Simulation summary

1. tetragonal HgCdSe2 in #115: r²SCAN + spin-orbit coupling magnitude of the valence-band spin splitting 5 meV, magnitude of the conduction-band spin splitting 5 meV, linear spin-splitting coefficient of the conduction band 0.94 eV Å
2. cubic HgRh2Se4 in #227: r²SCAN + spin-orbit coupling magnitude of the valence-band spin splitting 0.00 meV, spin-splitting parameter α of the valence band 0.00 eV Å, magnitude of the conduction-band spin splitting 0.00 meV, linear spin-splitting coefficient of the conduction band 0.00 eV Å